Simulation summary

Compound & Space group & Case & Method & Remark & Principal ¹¹⁹Sn hyperfine value (smallest in size) [MHz] & Principal ¹¹⁹Sn hyperfine value (middle in size) [MHz] & Principal ¹¹⁹Sn hyperfine value (largest in size) [MHz] \\
\hline
rutile tin(IV) oxide & P42/mnm, No. 136 & S dopant on an O site (S_O), charge +1, spin 1/2, about C2v symmetry, nucleus: Sn with 6 O at 2.03 to 2.07 Å, 4.84 Å from the atom with the most spin & hybrid DFT (HSE06) & this charge is never the stable one; the isotropic part lacks core polarization & 10.6 & 10.6 & 11.5 \\
monoclinic hafnium(IV) oxide & P21/c, No. 14 & complex formed by a S dopant on an O site and a Sn dopant on a Hf site (S_O–Sn_Hf), charge -1, spin 1/2, on the O site with 3 Hf at a mean 2.08 Å, about C1 symmetry, nucleus: Sn with 4 O at 2.04 to 2.27 Å and 1 S at 2.38 Å, part of the defect and with the most spin & hybrid DFT (HSE06) & this charge is never the stable one; the isotropic part lacks core polarization & -21575 & -21609 & -21804 \\